| crystal | space group | system | method | work function [eV] |
|---|---|---|---|---|
| Pd5Cu2In2(100) surface | Cmcm | - | DFT (r2SCAN) | 4.52 |
| Ce3MnC3 | Cmcm | (001) surface | DFT (r2SCAN) | 2.70 |